compound & symmetry & system & method & result \\
\hline
Hf$_3$SiO$_8$ & I$\bar{4}$2m & - & r2SCAN & enthalpy of formation -3.57 eV per atom \\
Li$_2$SrGeTe$_4$ & I$\bar{4}$2m & - & HSE06+D3 & magnetic moment per atom 0.00 μB/atom \\
Cs2In2TeS3 & C2/c & - & r2SCAN+rVV10 & magnetic moment per atom 0.00 μB/atom \\
Ti$_5$C$_4$H & C2/m & - & r2SCAN & K$_0$ 216 GPa \\
NaCa$_2$AlSe$_4$(010) & Pmn2$_1$ & - & r2SCAN & γ$_{surf}$ 0.29 J/m² \\
Zr$_3$TiNb$_4$O$_{12}$N$_4$ & Cm & - & HSE06 & theoretical band-gap energy 2.45 eV \\
Bi17Te2 & R-3m & - & r2SCAN+rVV10 & magnetic moment per atom 0.00 μB/atom \\
Be2GaGeON3 & Pmn21 & temperature: 300, grain: 20 & Boltzmann equation in PET-MAD, on a structure that the potential relaxed and DFT didn't & off-diagonal share of the lattice thermal conductivity at 300 K in an MLIP-based BTE calculation 6.83 %; τ$_{4ph}$⁻¹/τ$_{tot}$⁻¹ for heat-carrying phonons at T = 300 K (machine-learned potential, Boltzmann equation) 8.8 %; phonon MFP at 50% of cumulative κ$_L$ at 300 K from the Boltzmann transport equation with an MLIP 43.2 nm; BTE-calculated a-axis lattice thermal conductivity κ$_L$ at T = 300 K using a machine learning potential (MLP) 3.76 W m⁻¹ K⁻¹; lattice thermal conductivity along the b axis at 300 K from the Boltzmann transport equation with a machine-learning potential 4.66 W m⁻¹ K⁻¹; MLIP-based BTE lattice thermal conductivity along c at 300 K 10.09 W m⁻¹ K⁻¹ \\